formula, space group, method, Hg NQCC (absolute value) [MHz], maximum mercury nuclear quadrupole resonance (NQR) frequency [MHz]
PdHg, "P213, No. 198", DFT (r2SCAN), 145, 72.4